Computed values

compound, symmetry, case, method, "mean in-plane stress, positive in tension [GPa]"
In2AlAsSb2, "Imm2, No. 44", -3% biaxial strain in the (001) plane, PBE, -2.189